First-principles data

We ran r2SCAN on r2SCAN+rVV10 geometries on a surface Al atom (bonded to F and 4 O, and to P of the adsorbate; 1.8 Å below the adsorbate-free surface's top heavy atom) beside intact adsorbed PH3 on amorphous Al2O3 with 7.2 F per nm² (coverage 0.90 per nm²) (remark: one small patch, and a learned potential made the glass; the surface is metastable, as it has a lower form) and found that its ground-state partial charge on Al from Bader analysis is 2.50 e and its Al Bader charge (core-hole state, incl. hole charge) is 2.83 e. We ran r2SCAN on r2SCAN+rVV10 geometries on a surface Al atom (bonded to 3 N, and to Cl of the adsorbate; 1.7 Å below the adsorbate-free surface's top heavy atom) beside reacted AlMe2Cl (split into C2H6Al (on Al and F) and Cl (on Al)) on AlN(0001) with 3/4 ML of F (1 ML = one per top-layer Al atom) (adsorbed at an areal density of 1.00/nm²) (remark: the slab has an unscreened polarization field; other products may be lower) and found that its ground-state partial charge on Al from Bader analysis is 2.40 e and its Al Bader charge (core-hole state, incl. hole charge) is 2.65 e.